* CuRu5Si4 in P4/mmm, #123: DFT-r2SCAN dNN(Ru–Si) 2.43 Å, dNN(Ru–Cu) 2.62 Å
* Zr20Ge13 in P2/m: DFT-r2SCAN dNN(Zr–Ge) 2.61 Å, closest Zr–Zr contact distance 2.84 Å
* Tc2PdTlO8 in P-1, #2: DFT-r2SCAN dNN(Tc–O) 1.71 Å, dNN(Pd–O) 2.05 Å, dNN(Tl–O) 2.86 Å
* AlIr3Ca2 in P6_3/mmc, #194: DFT-r2SCAN dNN(Ir–Al) 2.61 Å, closest Ca–Ca contact distance 2.91 Å
* ordered Sr0.5Ca0.5F in R-3m, #166: DFT-r2SCAN dNN(Ca–F) 2.27 Å, dNN(Sr–F) 2.53 Å
* Be4RuMn in F-43m, #216: DFT-r2SCAN closest Be–Be contact distance 2.14 Å, dNN(Mn–Be) 2.52 Å, dNN(Ru–Be) 2.52 Å
* C14H14N2S3 in P-1, #2: r²SCAN+rVV10 dNN(H–N) 1.03 Å, dNN(C–H) 1.08 Å, dNN(C–N) 1.30 Å, closest C–C contact distance 1.37 Å, dNN(C–S) 1.66 Å
* C10H13N5O4 in P2_1, #4: r²SCAN+rVV10 dNN(H–O) 0.99 Å, dNN(H–N) 1.04 Å, dNN(C–H) 1.08 Å, dNN(C–O) 1.22 Å, closest N–N contact distance 1.31 Å, closest C–C contact distance 1.35 Å
* Mn5Rh in Amm2: DFT-r2SCAN closest Mn–Mn contact distance 2.58 Å, dNN(Mn–Rh) 2.67 Å
* Al10Cr in Fd-3m, #227: DFT-r2SCAN dNN(Cr–Al) 2.53 Å, closest Al–Al contact distance 2.65 Å
* NbLaSi in I4/mmm, #139: DFT-r2SCAN dNN(Nb–Si) 2.74 Å, dNN(La–Si) 3.08 Å
* AlZn4Ni15 in P4/mmm, #123: DFT-r2SCAN dNN(Ni–Al) 2.49 Å, closest Ni–Ni contact distance 2.49 Å, dNN(Ni–Zn) 2.50 Å
* Ir3Ru3V2 in Pm, #6: DFT-r2SCAN dNN(V–Ru) 2.63 Å, dNN(V–Ir) 2.64 Å
* Ge2VO6 in C2/c, #15: r²SCAN+U dNN(Ge–O) 1.73 Å, dNN(V–O) 1.82 Å
* KZn3C4O12 in R32, #155: DFT-r2SCAN dNN(C–O) 1.27 Å, dNN(Zn–O) 2.01 Å, dNN(K–O) 2.57 Å
* RbAg2BrCl2 in P21/m: r²SCAN+rVV10 dNN(Ag–Cl) 2.54 Å, dNN(Ag–Br) 2.76 Å, dNN(Rb–Cl) 3.29 Å
* PtFe2 in P6_3/mmc, #194: DFT-r2SCAN closest Fe–Fe contact distance 2.38 Å, dNN(Fe–Pt) 2.78 Å
* Ru6FeV5 in Cmmm, #65: DFT-r2SCAN dNN(V–Ru) 2.55 Å, dNN(Fe–Ru) 2.60 Å
* Bi2TeS2 in R-3m, #166: r²SCAN+rVV10 dNN(Bi–S) 2.75 Å, dNN(Bi–Te) 3.23 Å
* CaMg4Rh in Pmma: DFT-r2SCAN dNN(Mg–Rh) 2.63 Å, dNN(Ca–Rh) 2.97 Å
* Cs3ZrOF5 in I4mm: DFT-r2SCAN dNN(Zr–O) 1.87 Å, dNN(Zr–F) 2.07 Å, dNN(Cs–F) 2.81 Å
* Pd20Sb7 in R-3, #148: DFT-r2SCAN dNN(Pd–Sb) 2.63 Å
* C10H14Cl2MnN2O2 in P-1, #2: r²SCAN+rVV10 dNN(H–O) 0.98 Å, dNN(H–C) 1.08 Å, dNN(N–C) 1.34 Å, dNN(H–Cl) 2.12 Å, dNN(Mn–O) 2.20 Å
* Ni2Ta3Si in Fd-3m, #227: DFT-r2SCAN dNN(Ni–Si) 2.40 Å, dNN(Ta–Ni) 2.66 Å
* LaMgReO6 in P312: DFT-r2SCAN dNN(Re–O) 1.87 Å, dNN(Mg–O) 2.05 Å, dNN(La–O) 2.44 Å
* Ba3Y2F12 in P4/mbm: DFT-r2SCAN dNN(Y–F) 2.19 Å, dNN(Ba–F) 2.66 Å
* CuNi6V in P-6m2, #187: DFT-r2SCAN closest Ni–Ni contact distance 2.46 Å, dNN(Ni–Cu) 2.47 Å, dNN(V–Ni) 2.47 Å
* VMg30BiO32 in P4/mmm, #123: r²SCAN+U dNN(Mg–O) 1.86 Å, dNN(V–O) 2.14 Å, dNN(Bi–O) 2.30 Å
* NbNaOCl4 in C2, #5: r²SCAN+rVV10 dNN(Nb–O) 1.77 Å, dNN(Nb–Cl) 2.38 Å, dNN(Na–Cl) 2.92 Å
* K2NdErSe4 in P2/m: r²SCAN+rVV10 dNN(Er–Se) 2.86 Å, dNN(Nd–Se) 2.95 Å, dNN(K–Se) 3.24 Å
* Pt5Pd2Si3 in Cmc2_1, #36: DFT-r2SCAN dNN(Pt–Si) 2.33 Å, dNN(Pd–Si) 2.43 Å
* VTa2CeO8 in C2/m, #12: r²SCAN+U dNN(Ta–O) 1.91 Å, dNN(V–O) 1.99 Å, dNN(Ce–O) 2.30 Å